Compound	Space group	Case	Method	Strain energy E_s [meV atom⁻¹]	Average in-plane stress (σ_xx + σ_yy)/2 (tensile > 0) [GPa]
AlN2Sc	P4/mmm	-1.6% biaxial strain in the (110) plane	DFT-PBE	7.588	-7.548